Computed values

According to r2SCAN+D4, a nanosheet of As1 Hg2 I1 [No. 160] (layer count 3) has a density of states within about 0.2 eV of the Fermi level of 0.073 states/eV per atom. According to revPBE, MoGeSi [I4mm] has a density of states within about 0.2 eV of the Fermi level of 0.145 states/eV per atom.